DFT results

YHfSb, (100) film, ≈8-Å-thick layer, indices in the ordered crystal's lattice basis
functional: DFT (PBEsol)
work function: 3.8 eV

Mg3La3Ir2Au (P-62m, no. 189), (10-10) slab, thickness t = 13.1 Å
functional: HISS
remark: doubtful: it includes the strain energy of another functional's geometry
surface energy: 0.9 J/m²

V2Sn (I4/mmm, no. 139)
functional: PET-OMat-S (machine-learned potential)
volume: 16 Å³ per atom

Fe2ZrSi2 (I4/mmm, no. 139), (100) slab, thickness t = 5.7 Å
functional: MACE-MPA-0 (machine-learned potential)
surface energy: 2.3 J/m²

K4RhO5 (I4, no. 79), neutral O vacancy (V_O) (site 1 of 2), 30-atom supercell, referenced to the pure elements
functional: DFT (PBEsol)
formation energy: 1.0 eV

YbNi4Au (F-43m, no. 216), neutral Yb vacancy (V_Yb), 24-atom supercell, referenced to the pure elements
functional: DFT (r2SCAN)
remark: doubtful: it includes the strain energy of another functional's geometry
formation energy: 4.3 eV

hexagonal titanium diboride, (10-11) slab, thickness t = 8.1 Å
functional: hybrid DFT (HSE06)
remark: doubtful: it includes the strain energy of another functional's geometry
surface energy: 3.4 J/m²

BaCaSi (Pnma, no. 62), (100) slab, thickness t = 16.9 Å
functional: r²SCAN+rVV10
ionization energy: 3.8 eV

MgAg2GeSe4 (I-4, no. 82)
functional: DFT (r2SCAN)
hole mass (harmonic mean over directions): 0.379 m_e
shear modulus (Hill average): 14.04 GPa
Young's modulus (Hill average): 38.63 GPa
elastic constant C11: 64.66 GPa
elastic constant C12: 45.50 GPa

UPdSn (P63/mmc, no. 194), (10-10) slab, thickness t = 17.0 Å
functional: DFT (r2SCAN)
surface energy: 1.3 J/m²

Zr3RuRh2 (P4/mmm, no. 123), neutral Zr vacancy (V_Zr) (next to 8 Rh), simulation box of 24 atoms
functional: DFT (PBEsol)
density of states within about 0.4 eV of the Fermi level: 0.696 states/eV per atom

Ti3MoRh2 (P4/mmm)
functional: DFT (r2SCAN)
density of states within about 0.2 eV of the Fermi level: 0.636 states/eV per atom